DFT results

## Pd5Ag (C2/m)
SG4 results
near-Fermi-level density of states (DOS, window half-width ≈ 0.4 eV): 1.474 states/eV per atom

## CrV$_5$ (P6$_3$/mmc)
DFT-HSE06 results
near-Fermi-level density of states (DOS, window half-width ≈ 0.4 eV): 0.388 states/eV per atom

## LaZnAl2Si (I4mm)
mBEEF results
near-Fermi-level density of states (DOS, window half-width ≈ 0.4 eV): 0.436 states/eV per atom

## Al$_3$Ni$_3$PtCo (P4mm), neutral Co vacancy, 32-atom cell
DFT-r2SCAN results
near-Fermi-level density of states (DOS, window half-width ≈ 0.4 eV): 0.680 states/eV per atom

## CuNb2Se6, S substituting for Se (site 2 of 3) in a sheet, 1 in 18
DFT-HSE06 results
near-Fermi-level density of states (DOS, window half-width ≈ 0.4 eV): 0.291 states/eV per atom

## Zn$_4$LaMg$_8$ (C2/m)
DFT-HSE06 results
near-Fermi-level density of states (DOS, window half-width ≈ 0.4 eV): 0.296 states/eV per atom

## YCuSi (Pmmm), neutral Y vacancy (next to 4 Cu and 8 Si), 24-atom cell
DFT-r2SCAN results
near-Fermi-level density of states (DOS, window half-width ≈ 0.4 eV): 0.477 states/eV per atom

## La$_2$PTe (R3m)
TM results
near-Fermi-level density of states (DOS, window half-width ≈ 0.4 eV): 0.505 states/eV per atom

## InY$_3$O (P6$_3$/mmc), La replacing Y, 5.56% La
DFT-HSE06 results
near-Fermi-level density of states (DOS, window half-width ≈ 0.4 eV): 0.724 states/eV per atom

## AlCo$_2$Si$_2$ (P-3m1)
vdW-DF-C09 results
near-Fermi-level density of states (DOS, window half-width ≈ 0.4 eV): 0.334 states/eV per atom

## ZnCa (Cmcm), neutral Zn vacancy, 24-atom cell
DFT-r2SCAN results
near-Fermi-level density of states (DOS, window half-width ≈ 0.4 eV): 0.734 states/eV per atom

## Co$_3$Ti$_4$ (P6$_3$/m)
DFT-PBEsol results
near-Fermi-level density of states (DOS, window half-width ≈ 0.4 eV): 0.696 states/eV per atom